DFT results

* monoclinic β polymorph of Ga2O3 (C2/m) with O-site F doping (site fraction 5.56%, dopant density 3.2×10²¹/cm³), ordered neutral dopants, 3 Ga neighbors (1 tetrahedral), undoped-host lattice (r2SCAN), site sym. m, w/o SOC: LAK on r²SCAN geometries (remark: not checked against measurements; another form is close in energy, and other methods may prefer it) Fermi level above the conduction band edge 1.825 eV
* β-Ga2O3 (C2/m) with Cl on 2.78% of the O sites (1.6×10²¹ cm⁻³), periodic array of neutral dopants, site beside 3 Ga (1 of them tetrahedral), at the undoped r2SCAN lattice, site symmetry m, no spin-orbit coupling: LAK on r²SCAN geometries (remark: not checked against measurements) Fermi level above the conduction band edge (undoped host with as many electrons in jellium) 1.343 eV
* ZnO (P63mc) with Al on 6.25% of the Zn sites (2.6×10²¹ cm⁻³), periodic array of neutral dopants, at the undoped r2SCAN lattice, no spin-orbit coupling: DFT (r2SCAN) (remark: not checked against measurements) Fermi level above the conduction band edge (undoped host with as many electrons in rigid bands) 1.769 eV, density of states at the Fermi level (undoped host with as many electrons in rigid bands) 3.3e+21 per eV per cm³
* W-doped InGaZnO4 (R3m, 25% of In sites substituted, 3.1×10²¹ cm⁻³), crystalline, Ga and Zn in distinct layers, ordered neutral dopants, lattice constants fixed at pristine r2SCAN values, SOC neglected: TASK on r²SCAN geometries (remark: not checked against measurements; dopant states pin the Fermi level, so the carrier count is an estimate) Fermi level above the conduction band edge (undoped host with as many electrons in rigid bands) 0.358 eV, density of states at the Fermi level (undoped host with as many electrons in rigid bands) 7e+20 per eV per cm³
* SiGe (F-43m) with Sb on 3.12% of the Ge sites (7.3×10²⁰ cm⁻³), ordered alloy, periodic array of neutral dopants, at the undoped r2SCAN lattice, no spin-orbit coupling: HSE06 on r²SCAN geometries (remark: not checked against measurements) Fermi level above the conduction band edge 0.237 eV
* bulk InP (F-43m) in which 3.12% of the indium sites are occupied by silicon (impurity density 6.1×10²⁰ cm⁻³), neutral dopant repeated periodically, cell clamped at the dopant-free r2SCAN+rVV10 lattice, SO coupling ignored: LAK on r²SCAN geometries (remark: not checked against measurements) Fermi level above the conduction band edge (undoped host with as many electrons in rigid bands) 0.819 eV, density of states at the Fermi level (undoped host with as many electrons in rigid bands) 5.2e+21 per eV per cm³
* bulk SiGe (F-43m) in which 3.7% of the germanium sites are occupied by phosphorus (impurity density 8.7×10²⁰ cm⁻³), non-SOC calculation, ordered alloy host at its undoped r2SCAN lattice constants, periodic neutral impurity array: HSE06 on r²SCAN geometries (remark: not checked against measurements) Fermi level above the conduction band edge (undoped host with as many electrons in jellium) 0.269 eV
* 3C-SiC (space group F-43m) with 1.56% of the Si atoms replaced by Te (7.6×10²⁰ cm⁻³), regularly spaced neutral dopants, constrained to the pristine r2SCAN cell, no SO coupling: DFT (r2SCAN) (remark: not checked against measurements) Fermi level above the conduction band edge 0.608 eV
* β-Ga2O3 (C2/m) with Nb on 4.17% of the Ga sites (1.6×10²¹ cm⁻³), periodic array of neutral dopants, site beside 6 O, at the undoped r2SCAN lattice, site symmetry m, no spin-orbit coupling: LAK on r²SCAN geometries (remark: not checked against measurements; dopant states pin the Fermi level, so the carrier count is an estimate) Fermi level above the conduction band edge 0.592 eV
* InAs (space group F-43m) doped with Te to 1.1×10²¹ cm⁻³ (6.25% substitution of As), neutral dopant repeated periodically, cell clamped at the dopant-free r2SCAN+rVV10 lattice, SO coupling ignored: HSE06 on r²SCAN geometries (remark: not checked against measurements; the sampled k-points may miss some valleys) Fermi level above the conduction band edge (undoped host with as many electrons in jellium) 1.519 eV
* InAs (space group F-43m) doped with S to 1.1×10²¹ cm⁻³ (6.25% substitution of As), neutral dopant repeated periodically, cell clamped at the dopant-free r2SCAN+rVV10 lattice, SO coupling ignored: TASK on r²SCAN geometries (remark: not checked against measurements) Fermi level above the conduction band edge (undoped host with as many electrons in rigid bands) 1.391 eV, density of states at the Fermi level (undoped host with as many electrons in rigid bands) 5.5e+21 per eV per cm³
* Sn-doped GaN (P63mc, 6.25% of Ga sites substituted, 2.7×10²¹ cm⁻³), regularly spaced neutral dopants, constrained to the pristine r2SCAN cell, no SO coupling: LAK on r²SCAN geometries (remark: not checked against measurements; the Fermi level is uncertain) Fermi level above the conduction band edge 1.693 eV
* InGaZnO4 (R3m) with Si on 6.25% of the Zn sites (7.7×10²⁰ cm⁻³), crystal with Ga and Zn in separate layers, periodic array of neutral dopants, at the undoped r2SCAN lattice, site symmetry m, no spin-orbit coupling: TASK on r²SCAN geometries (remark: not checked against measurements) Fermi level above the conduction band edge 1.327 eV
* 4H-SiC (P63mc) with a substitutional N concentration of 3.0×10²¹/cm³ (6.25% of C lattice sites), ordered neutral k-site dopants, 4 Si neighbors, undoped-host lattice (r2SCAN), site sym. 3m, w/o SOC: LAK on r²SCAN geometries (remark: not checked against measurements; another form is close in energy, and other methods may prefer it) Fermi level above the conduction band edge (undoped host with as many electrons in rigid bands) 0.533 eV, density of states at the Fermi level (undoped host with as many electrons in rigid bands) 1.1e+22 per eV per cm³
* Ti-doped ZnO (P63mc, 6.25% of Zn sites substituted, 2.6×10²¹ cm⁻³), regularly spaced neutral dopants, constrained to the pristine r2SCAN cell, no SO coupling: LAK on r²SCAN geometries (remark: not checked against measurements; the band is ill-defined, so it's taken as rigid; dopant states pin the Fermi level, so the carrier count is an estimate) Fermi level above the conduction band edge 1.628 eV
* InP (space group F-43m) doped with S to 1.2×10²¹ cm⁻³ (6.25% substitution of P), neutral dopant repeated periodically, cell clamped at the dopant-free r2SCAN+rVV10 lattice, SO coupling ignored: DFT (r2SCAN) (remark: not checked against measurements; the sampled k-points may miss some valleys) Fermi level above the conduction band edge (undoped host with as many electrons in jellium) 1.031 eV